First-principles data

Mg2YPd [Cmcm, no. 63]; BEEF-vdW; density of states within about 0.4 eV of the Fermi energy 0.585 states/eV per atom
MgMoF6 [R-3, no. 148]; r2SCAN meta-GGA (remark: doubtful: the average over energy may be far from the value at the Fermi level itself, and can even change the other way); density of states within about 0.4 eV of the Fermi energy 0.504 states/eV per atom
Sc6PdSi2 [P-62m, no. 189], (10-10) face, 12.6 Å thick film; HSE06 hybrid DFT (remark: doubtful: it includes the strain energy of another functional's geometry); γ_surf 1.18 J m⁻²
Ga2Te5 (digallium pentatelluride) [I4/m, no. 87], Cl dopant on a Ga site (Cl(Ga)), 1 of 8 replaced; N12 (remark: doubtful: it includes the strain energy of another functional's geometry); ΔE_sub 2.08 eV
Cd2ZnSeTe2 [Cm, no. 8], (010) face, 8.8 Å thick film; r2SCAN-L; electron affinity χ 3.74 eV
NbSe2IBr [P-1, no. 2], Cl dopant on an I site (Cl(I)), 1 of 6 replaced; MACE-MPA-0 (machine-learned potential) (remark: doubtful: it includes the strain energy of another functional's geometry); ΔE_sub -0.77 eV
BaCa4Te5 [C2/m, no. 12]; HSE06 hybrid DFT; lattice constant a 15.28 angstrom; b-axis length 4.607 angstrom; c-axis length 11.31 angstrom; density 4.483 g cm⁻³; mean distance to the closest neighbouring atom 3.196 angstrom; angle between the a and c axes of the conventional cell 119.5 °
In5AlAs6 [R3, no. 146]; MGGAC; calculated band gap 1.44 eV
ZrTi2Ir [Ama2, no. 40]; GGA-PBEsol; mean atomic volume 16.6 Å³ per atom
CaNiAl, (010)-oriented film, approximately 8 Å thick, indexed in the ordered unit cell, with Co on the outermost Ni sites; HSE06 hybrid DFT; calculated band gap 0.00 eV
MgZn6Ga2 [Immm, no. 71], (010) face, 3.7 Å thick film; r2SCAN+D3(BJ); γ_surf 1.22 J m⁻²
Ca2Sc2Sb2P [I4/mmm, no. 139], neutral Sc vacancy defect (Vac(Sc)), supercell size: 35 atoms, reference: pure elements; DFT-LDA (remark: doubtful: it includes the strain energy of another functional's geometry); energy of formation 1.41 eV
Nb5Ga3, (101)-oriented film, thickness ≈ 11 Å, W substituted for the outermost Nb; HSE06 hybrid DFT; calculated band gap 0.00 eV
NbPd2 [Immm], Bi substituting for Nb, 1 in 9; optB86b-vdW; density of states within about 0.4 eV of the Fermi energy 0.694 states/eV per atom
Mo4SSe6Te [Pm, no. 6], neutral Mo vacancy defect (Vac(Mo)) (site 4 of 4), supercell size: 24 atoms; PBEsol+DMFT; maximum dynamically screened moment of a d shell in the paramagnetic state 0.137 Bohr magnetons; largest instantaneous d-shell moment m_inst 1.778 Bohr magnetons
MgSn2O3 [Pmmn, no. 59]; PET-OMAD-S+D3(BJ) (machine-learned potential) (remark: doubtful: it relaxed to a cell whose proportions differ from the given one's by over 8%); mean atomic volume 15.8 Å³ per atom
Rb4Hg2O [C2/m, no. 12], (010) face, 10.6 Å thick film; r2SCAN meta-GGA; E_vac − EF 1.92 eV
TiCoPtGa [I-4m2, no. 119]; DFT-LDA (remark: doubtful: it includes the strain energy of another functional's geometry); enthalpy of formation -0.72 eV per atom
Au4Ag2CdSn2 [Cm, no. 8]; PET-OMat-S (machine-learned potential); K0 70 GPa
InAl7As7Sb [Cm], neutral As vacancy (site 3 of 7), 48-atom cell, from the pure elements; r2SCAN meta-GGA (remark: doubtful); energy of formation 4.62 eV
Sc2Mn2O7 [Fd-3m, no. 227], Re dopant on a Mn site (Re(Mn)), 1 of 8 replaced; r2SCAN+rVV10; calculated ε(lowest unoccupied) − ε(highest occupied) 0.206 eV
Pd9CuSn2 [P4/mmm, no. 123], Ni dopant on a Pd site (Ni(Pd)) (site 1 of 4), 1 of 18 replaced; GGA-PBEsol; ΔE_sub 0.28 eV
Ba6Ga2O [P2_1/c, no. 14], La dopant on a Ba site (La(Ba)) (site 1 of 3), 1 of 24 replaced; HSE06 hybrid DFT (remark: doubtful: it includes the strain energy of another functional's geometry); ΔE_sub -0.26 eV
BaSrCa2Te8 [P422, no. 89]; PET-MAD-S 1.6 (machine-learned potential); enthalpy of formation -1.33 eV per atom
ZrTa2Nb3 [P4/mmm, no. 123], (110) face, 7.0 Å thick film; r2SCAN+SOC (remark: doubtful: it includes the strain energy of another functional's geometry); γ_surf 2.14 J m⁻²
antifluorite lithium sulfide, (110) face, 22.1 Å thick film; GGA-PBEsol; calculated minimum direct band gap 3.311 eV
HfTaSe2Te2 [P2/m], sheet, 2 layers; HSE06+D3(BJ); density of states within about 0.2 eV of the Fermi energy 0.372 states/eV per atom
Pb2MgN6Ge6O6 [R-3, no. 148]; GGA-PBEsol; mean atomic volume 15.7 Å³ per atom
Pb3CdSn3Te7 [P1, no. 1], neutral Sn vacancy defect (Vac(Sn)) (site 2 of 3), supercell size: 28 atoms; HSE06 hybrid DFT; calculated largest eigenvalue gap in the neighborhood of the Fermi level 0.666 eV; calculated ε(lowest unoccupied) − ε(highest occupied) 0.000 eV
AmOCl (americium oxychloride) [P4/nmm, no. 129], (100) face, 5.9 Å thick film; GGA-PBEsol; γ_surf 0.82 J m⁻²
tetragonal magnesium fluoride, (110) face, 13.1 Å thick film; AM05; electron affinity χ 2.81 eV
Gd3CoAlS7 [P6_3, no. 173]; GGA-PBEsol; lattice constant a 9.454 angstrom; c-axis length 6.076 angstrom